First-principles data

| Compound | Symmetry | System | Theory | Result | measured |
|---|---|---|---|---|---|
| 4H-ZnS | No. 186 | - | HSE06 | lattice constant a 3.835 Å; unit-cell edge length c 12.55 Å; mass density 4.051 g/cm^3; mean nearest-neighbour distance 2.349 Å; minimum distance from Zn to its nearest neighbors 2.348 Å; maximum first-shell bond length around zinc 2.353 Å | a = 3.823, c = 12.52 Å (4H); ZnS (wurtzite, P63mc): density = 4.09 g/cm³ (natural mineral) |
| PtSn2S3Se3 | No. 8 | biaxial ε∥ = +2%, (001) plane | r2SCAN+rVV10 | lattice constant a 19.50 Å; lattice parameter b 3.777 Å; unit-cell edge length c 5.748 Å; mass density 6.007 g/cm^3; mean nearest-neighbour distance 2.539 Å; minimum distance from Sn to its nearest neighbors 2.593 Å | - |
| ZnZrSc2C | No. 123 | - | r2SCAN | lattice constant a 4.455 Å; unit-cell edge length c 4.552 Å; mass density 4.751 g/cm^3; mean nearest-neighbour distance 2.422 Å; average distance from Zn to its 12 nearest neighbors 3.173 Å | - |
| r-BN | No. 160 | -2% [11-20] uniaxial strain | r2SCAN+rVV10 | lattice constant a 2.498 Å; unit-cell edge length c 9.673 Å; mass density 2.395 g/cm^3; mean nearest-neighbour distance 1.428 Å; minimum distance from N to its nearest neighbors 1.428 Å; maximum first-shell bond length around nitrogen 1.443 Å | unstrained BN (r-BN, R3m): a = 2.504, c = 10 Å (298 K, X-ray structural analysis); unstrained BN (rhombohedral, R3m): density = 2.25 g/cm³ |